| Compound | Space group | Theory | Calculated band gap [eV] |
|---|---|---|---|
| trigonal Ni6GaAl2 | P-3m1 | DFT (r2SCAN) | 0.00 |